Q: What does DD-r2SCAN give for the V_Si–H_i center in 3C-SiC (No. 216) (in its lowest form at each charge) (remark: the spin is unsure; not checked against measurements)?
A: The lowest principal value of the elastic dipole (positive if it expands the crystal) (charge -1, Fermi level at the valence band top) is 3.2 eV, the middle principal value of the elastic dipole (positive if it expands the crystal) (charge -1, Fermi level at the valence band top) is 3.2 eV and the highest principal value of the elastic dipole (positive if it expands the crystal) (charge -1, Fermi level at the valence band top) is 7.1 eV.

Task: estimate the r2SCAN result for Sc on Si's site in Si2N2O (Cmc21) (in its lowest form at each charge) (remark: the supercell may bias an open shell's anisotropy; not checked against measurements).
Answer: lowest principal value of the elastic dipole (positive if it expands the crystal) (charge 0) 4.3 eV, middle principal value of the elastic dipole (positive if it expands the crystal) (charge 0) 13.8 eV and highest principal value of the elastic dipole (positive if it expands the crystal) (charge 0) 17.0 eV

Task: estimate the HSE06 result for the Ca_Y–F_O center in bixbyite Y2O3 (in its lowest form at each charge) (remark: not checked against measurements).
Answer: lowest principal value of the elastic dipole (positive if it expands the crystal) (charge 0) 1.8 eV, middle principal value of the elastic dipole (positive if it expands the crystal) (charge 0) 2.6 eV and highest principal value of the elastic dipole (positive if it expands the crystal) (charge 0) 3.1 eV

Task: estimate the HSE06 result for the N_O–Si_Al center in alpha-Al2O3 (No. 167) (in its lowest form at each charge) (remark: not checked against measurements).
Answer: lowest principal value of the elastic dipole (positive if it expands the crystal) (charge -2, Fermi level at the valence band top) 5.7 eV, middle principal value of the elastic dipole (positive if it expands the crystal) (charge -2, Fermi level at the valence band top) 26.9 eV and highest principal value of the elastic dipole (positive if it expands the crystal) (charge -2, Fermi level at the valence band top) 28.9 eV

Task: estimate the DD-r2SCAN result for B on Si's site next to La on Hf's site in HfSiO4 (I41/amd) (in its lowest form at each charge) (remark: the pair may not be bound; not checked against measurements).
Answer: lowest principal value of the elastic dipole (positive if it expands the crystal) (charge -2, Fermi level at the valence band top) 16.1 eV, middle principal value of the elastic dipole (positive if it expands the crystal) (charge -2, Fermi level at the valence band top) 19.0 eV and highest principal value of the elastic dipole (positive if it expands the crystal) (charge -2, Fermi level at the valence band top) 19.4 eV

Q: What does DD-r2SCAN give for the N_P–Zn_Ga center in 3C-GaP (in its lowest form at each charge) (remark: not checked against measurements)?
A: The lowest principal value of the elastic dipole (positive if it expands the crystal) (charge -1, Fermi level at the valence band top) is -12.9 eV, the middle principal value of the elastic dipole (positive if it expands the crystal) (charge -1, Fermi level at the valence band top) is -12.9 eV and the highest principal value of the elastic dipole (positive if it expands the crystal) (charge -1, Fermi level at the valence band top) is -11.7 eV.

Q: What does r2SCAN give for F on O's site next to Zr on Si's site in alpha-quartz SiO2 (P3221) (in its lowest form at each charge) (remark: not checked against measurements)?
A: The lowest principal value of the elastic dipole (positive if it expands the crystal) (charge +1, Fermi level at the valence band top) is -2.2 eV, the middle principal value of the elastic dipole (positive if it expands the crystal) (charge +1, Fermi level at the valence band top) is 2.3 eV and the highest principal value of the elastic dipole (positive if it expands the crystal) (charge +1, Fermi level at the valence band top) is 7.3 eV.

Q: What does HSE06 give for the In_Ga–H_i center in wurtzite GaN (in its lowest form at each charge) (remark: not checked against measurements)?
A: The lowest principal value of the elastic dipole (positive if it expands the crystal) (charge -1, Fermi level at the valence band top) is 11.6 eV, the middle principal value of the elastic dipole (positive if it expands the crystal) (charge -1, Fermi level at the valence band top) is 12.4 eV and the highest principal value of the elastic dipole (positive if it expands the crystal) (charge -1, Fermi level at the valence band top) is 17.2 eV.

Q: What does r2SCAN give for the Mg_Hf–Y_Hf center in ferroelectric orthorhombic HfO2 (in its lowest form at each charge) (remark: the supercell may bias an open shell's anisotropy; not checked against measurements)?
A: The lowest principal value of the elastic dipole (positive if it expands the crystal) (charge 0) is -1.4 eV, the middle principal value of the elastic dipole (positive if it expands the crystal) (charge 0) is 14.2 eV and the highest principal value of the elastic dipole (positive if it expands the crystal) (charge 0) is 19.9 eV.

Q: What does r2SCAN give for the Mg_i defect in α-quartz GeO2 (in the lowest form on its migration path) (remark: a rival form or path lies close; not checked against measurements)?
A: The lowest principal value of the elastic dipole (positive if it expands the crystal) (charge +2, Fermi level at the valence band top) is -2.0 eV, the middle principal value of the elastic dipole (positive if it expands the crystal) (charge +2, Fermi level at the valence band top) is 2.4 eV and the highest principal value of the elastic dipole (positive if it expands the crystal) (charge +2, Fermi level at the valence band top) is 3.1 eV.

Task: estimate the DD-r2SCAN result for the C_N–Zr_Al center in wurtzite AlN (No. 186) (in its lowest form at each charge) (remark: not checked against measurements).
Answer: lowest principal value of the elastic dipole (positive if it expands the crystal) (charge 0) 9.7 eV, middle principal value of the elastic dipole (positive if it expands the crystal) (charge 0) 20.0 eV and highest principal value of the elastic dipole (positive if it expands the crystal) (charge 0) 20.0 eV

Task: estimate the r2SCAN result for Au on Si's site next to Se on Si's site in diamond cubic Si (Fd-3m) (in its lowest form at each charge).
Answer: lowest principal value of the elastic dipole (positive if it expands the crystal) (charge -1, Fermi level at the valence band top) 4.1 eV, middle principal value of the elastic dipole (positive if it expands the crystal) (charge -1, Fermi level at the valence band top) 5.3 eV and highest principal value of the elastic dipole (positive if it expands the crystal) (charge -1, Fermi level at the valence band top) 5.3 eV

Task: estimate the r2SCAN result for the O_C–V_C center in cubic diamond (C) (in its lowest form at each charge) (remark: the spin is unsure).
Answer: lowest principal value of the elastic dipole (positive if it expands the crystal) (charge -1, Fermi level at the valence band top) -5.2 eV, middle principal value of the elastic dipole (positive if it expands the crystal) (charge -1, Fermi level at the valence band top) 5.1 eV and highest principal value of the elastic dipole (positive if it expands the crystal) (charge -1, Fermi level at the valence band top) 19.6 eV

Task: estimate the DD-r2SCAN result for Al on Mg's site next to N on O's site in MgO (Fm-3m) (in its lowest form at each charge) (remark: the pair may not be bound; the supercell may bias an open shell's anisotropy; not checked against measurements).
Answer: lowest principal value of the elastic dipole (positive if it expands the crystal) (charge +2, Fermi level at the valence band top) 2.0 eV, middle principal value of the elastic dipole (positive if it expands the crystal) (charge +2, Fermi level at the valence band top) 3.8 eV and highest principal value of the elastic dipole (positive if it expands the crystal) (charge +2, Fermi level at the valence band top) 3.8 eV

Task: estimate the DD-r2SCAN result for the Ag_Zn–Na_Zn center in wurtzite ZnO (No. 186) (in its lowest form at each charge) (remark: not checked against measurements).
Answer: lowest principal value of the elastic dipole (positive if it expands the crystal) (charge 0) 9.5 eV, middle principal value of the elastic dipole (positive if it expands the crystal) (charge 0) 11.1 eV and highest principal value of the elastic dipole (positive if it expands the crystal) (charge 0) 14.4 eV

Task: estimate the HSE06 result for the Ca_i defect in wurtzite BeO (in the lowest form on its migration path) (remark: depends on the cell's size; not checked against measurements).
Answer: lowest principal value of the elastic dipole (positive if it expands the crystal) (charge +2, Fermi level at the valence band top) 28.3 eV, middle principal value of the elastic dipole (positive if it expands the crystal) (charge +2, Fermi level at the valence band top) 30.2 eV and highest principal value of the elastic dipole (positive if it expands the crystal) (charge +2, Fermi level at the valence band top) 41.2 eV

Task: estimate the DD-r2SCAN result for the La_Zr–N_O center in monoclinic ZrO2 (in its lowest form at each charge) (remark: the supercell may bias an open shell's anisotropy; not checked against measurements).
Answer: lowest principal value of the elastic dipole (positive if it expands the crystal) (charge +3, Fermi level at the valence band top) 17.7 eV, middle principal value of the elastic dipole (positive if it expands the crystal) (charge +3, Fermi level at the valence band top) 25.0 eV and highest principal value of the elastic dipole (positive if it expands the crystal) (charge +3, Fermi level at the valence band top) 32.3 eV

Q: What does HSE06 give for the Zn_Sn–V_O center in rutile SnO2 (in its lowest form at each charge) (remark: not checked against measurements)?
A: The lowest principal value of the elastic dipole (positive if it expands the crystal) (charge 0) is -4.8 eV, the middle principal value of the elastic dipole (positive if it expands the crystal) (charge 0) is 0.7 eV and the highest principal value of the elastic dipole (positive if it expands the crystal) (charge 0) is 8.1 eV.

Q: What does PBEsol give for the Ge_i defect in c-BN (in the lowest form on its migration path) (remark: not checked against measurements)?
A: The lowest principal value of the elastic dipole (positive if it expands the crystal) (charge 0) is 31.7 eV, the middle principal value of the elastic dipole (positive if it expands the crystal) (charge 0) is 46.4 eV and the highest principal value of the elastic dipole (positive if it expands the crystal) (charge 0) is 73.7 eV.

Task: estimate the r2SCAN result for the S_As–H_i center in CuAu-type In0.5Ga0.5As (an ordered alloy, in its lowest form at each charge) (remark: the pair may not be bound; not checked against measurements).
Answer: lowest principal value of the elastic dipole (positive if it expands the crystal) (charge +2, Fermi level at the valence band top) 1.4 eV, middle principal value of the elastic dipole (positive if it expands the crystal) (charge +2, Fermi level at the valence band top) 5.6 eV and highest principal value of the elastic dipole (positive if it expands the crystal) (charge +2, Fermi level at the valence band top) 10.7 eV

Task: estimate the PBEsol result for the Ca_i defect in cuprite (Cu2O) (in the lowest form on its migration path) (remark: a rival form or path lies close; not checked against measurements).
Answer: lowest principal value of the elastic dipole (positive if it expands the crystal) (charge +2, Fermi level at the valence band top) 3.8 eV, middle principal value of the elastic dipole (positive if it expands the crystal) (charge +2, Fermi level at the valence band top) 5.5 eV and highest principal value of the elastic dipole (positive if it expands the crystal) (charge +2, Fermi level at the valence band top) 7.8 eV

Q: What does r2SCAN give for the Ag_Zn–H_i center in zincblende ZnS (No. 216) (in its lowest form at each charge) (remark: not checked against measurements)?
A: The lowest principal value of the elastic dipole (positive if it expands the crystal) (charge +1, Fermi level at the valence band top) is 5.1 eV, the middle principal value of the elastic dipole (positive if it expands the crystal) (charge +1, Fermi level at the valence band top) is 9.3 eV and the highest principal value of the elastic dipole (positive if it expands the crystal) (charge +1, Fermi level at the valence band top) is 10.3 eV.